Computed values

With rev-vdW-DF2, we obtain for the surface reaction Ru(C2H5)(CO)_ads → Ru(C2H5)_ads + CO_ads over Ru(10-15) (remark: this method missed its lab check) an activation barrier from the adsorbed reactant of 0.14 eV.
Calculations on the decomposition of surface-bound CCO to surface-bound C2 and oxygen adatom on Rh(211) with RPBE//rev-vdW-DF2 yield an activation barrier from the adsorbed reactant of 2.15 eV.
Calculations on SiClF* -> SiF* + Cl* on RhSi(011) with the MnP structure, Si-terminated, in the b < a < c setting with r2SCAN+rVV10//rev-vdW-DF2 (remark: the same calculation in rev-vdW-DF2 missed its lab check) yield an activation barrier from the adsorbed reactant of 0.40 eV.
With rev-vdW-DF2, we obtain for the surface reaction HCOOH_ads → COOH_ads + H_ads on Mo(110) with 5.3 × 10¹⁴ cm⁻² of preadsorbed Br (1.12 nm² cell) (remark: this method missed its lab check on clean surfaces' barriers; the layer rearranges into a higher form than its reference, and a lower one may exist; the barrier may be too high, as the path starts above the reactants' lowest state) an activation barrier from the adsorbed reactant of 0.40 eV and a reverse activation barrier from the separately adsorbed products of 0.99 eV.
Calculations on the reaction SiCl3N(C(CH3)(NCH3))(CH3)* → Me-amd* + SiCl3* on Ni/Si-terminated NiSi(111) (Me-amd: N,N'-dimethylacetamidinate) with rev-vdW-DF2 (remark: this method missed its lab check; a lower, chelated state may have been missed; only an estimate, as no saddle converged) yield an activation barrier from the adsorbed reactant of 0.68 eV.
Calculations on the dissociation of SiH2I* into SiH2* and I* on the Si-terminated TiSi(210) surface (lattice parameters b < c < a) with rev-vdW-DF2 (remark: this method missed its lab check; the saddle has no imaginary mode on a rigid slab) yield an activation barrier from the adsorbed reactant of 0.08 eV.
Calculations on MoO(OH)Br2(ads) → MoOBr2(ads) + OH(ads) on Si-terminated t-MoSi2(112) with r2SCAN+rVV10//rev-vdW-DF2 (remark: the same calculation in rev-vdW-DF2 missed its lab check; the surface itself rearranges) yield an activation barrier from the adsorbed reactant of 0.12 eV.
With rev-vdW-DF2, we obtain for the decomposition of surface-bound WO2(C2H5)Cl to surface-bound WO2(C2H4)Cl and hydrogen adatom on W(110) (remark: this method missed its lab check) an activation barrier from the adsorbed reactant of 0.95 eV.
Calculations on cyclo[CCH(O)CHCHCHCH](ads) → CHCHCHCHCCHO(ads) on Ir(211) with optB88-vdW//rev-vdW-DF2 (remark: the same calculation in rev-vdW-DF2 missed its lab check) yield an activation barrier from the adsorbed reactant of 0.50 eV.
Calculations on Ta(CH3)4Cl(ads) → Ta(CH3)3Cl(ads) + CH3(ads) on Al3Ta(110) with Al termination with RPBE//rev-vdW-DF2 (remark: the barrier may be too low, as DFT didn't follow the whole path; the top lies below the separated reactants or products) yield an activation barrier from the adsorbed reactant of -0.01 eV.
Calculations on (CH3)3CNH2(ad) → (CH3)3CNH(ad) + H(ad) on β-Mo2N(001) (Mo/N-terminated) with r2SCAN+rVV10//rev-vdW-DF2 (remark: the same calculation in rev-vdW-DF2 missed its lab check) yield an activation barrier from the adsorbed reactant of 1.08 eV and an energy of the transition state relative to the gas-phase reactant of -0.67 eV.
Calculations on the splitting of surface-bound Si3H8 into surface-bound SiH3SiH2SiH2 and one hydrogen adatom on the silicon/titanium-terminated (131) face of C54 TiSi2 (a-axis shortest, c-axis longest) with RPBE//rev-vdW-DF2 (remark: it probably has a faster way to split) yield an activation barrier from the adsorbed reactant of 0.11 eV and an energy of the transition state relative to the gas-phase reactant of -0.56 eV.
With rev-vdW-DF2, we obtain for the reaction cyclo[CH2CH2CH2CH2CH]* → cyclo[CH2CH2CH2CHCH]* + H* on Si-terminated ZrSi2(021) (axes c < a < b) (remark: this method missed its lab check) an activation barrier from the adsorbed reactant of 1.42 eV.
Calculations on the SiH3SiH2* fragmentation step giving SiH3* + SiH2* on a CoSi(100) slab with an Co/Si mixed termination with optB88-vdW//rev-vdW-DF2 (remark: the same calculation in rev-vdW-DF2 missed its lab check; the saddle has no imaginary mode on a rigid slab) yield an activation barrier from the adsorbed reactant of 0.35 eV.
With r2SCAN+rVV10//rev-vdW-DF2, we obtain for the reaction Hacac* → acac* + H* on Al-terminated θ-CuAl2(001) (Hacac: acetylacetone (enol), acac: acetylacetonate) (remark: the same calculation in rev-vdW-DF2 missed its lab check) an activation barrier from the adsorbed reactant of 0.08 eV and an energy of the transition state relative to the gas-phase reactant of -2.02 eV.
With optB88-vdW//rev-vdW-DF2, we obtain for cleavage of bromine from surface-bound AlH(CH3)Br, with AlH(CH3) and Br both staying adsorbed, on Al3Ti(110) terminated by aluminum (remark: the same calculation in rev-vdW-DF2 missed its lab check; the top lies below the separated reactants or products) an activation barrier from the adsorbed reactant of 0.12 eV and an energy of the transition state relative to the gas-phase reactant of -1.69 eV.